DFT (PBEsol) gives Sc5SnSe4 [I4/m] a density of states within about 0.2 eV of the Fermi level of 0.490 states/eV per atom. SCAN predicts that Pd3Sn [Fm-3m] (on the lattice of Cu3Sn) has a density of states within about 0.2 eV of the Fermi level of 0.339 states/eV per atom and a mean Fermi velocity of 10.00 10⁵ m/s. r2SCAN meta-GGA predicts that In2Te3 (indium(III) telluride) [Fdd2] (cell parameters taken from Sb2Te3) has a density of states within about 0.2 eV of the Fermi level of 0.188 states/eV per atom. AM05 predicts that CuNb [P4/mmm] has a density of states within about 0.2 eV of the Fermi level of 0.868 states/eV per atom and a mean Fermi velocity of 5.097 10⁵ m/s. r2SCAN meta-GGA gives CsCl-type LuZn a density of states within about 0.2 eV of the Fermi level of 0.645 states/eV per atom and a mean Fermi velocity of 5.266 10⁵ m/s. DFT-LDA gives Mn4Fe2GeSi [P-4m2] (remark: doubtful) a density of states within about 0.2 eV of the Fermi level of 0.492 states/eV per atom, a spin polarisation near the Fermi level of 55.56 % and a largest spin moment on one atom of 2.230 μB. r2SCAN meta-GGA gives As3Sc2Zr [I4/mmm] (cell parameters taken from Sc2TiAs3) a density of states within about 0.2 eV of the Fermi level of 0.265 states/eV per atom. DFT (PBEsol) gives MoRu [R-3m] (cell parameters taken from MoAg) a density of states within about 0.2 eV of the Fermi level of 1.185 states/eV per atom and a mean Fermi velocity of 4.652 10⁵ m/s.